monoclinic MgZrTa<sub>2</sub>O<sub>8</sub> (P2), neutral oxygen monovacancy (V<sub>O</sub>) (site 1 of 4), 24-atom cell by HISS -> calculated widest gap near the Fermi level 3.448 eV, calculated gap between filled and empty levels 2.521 eV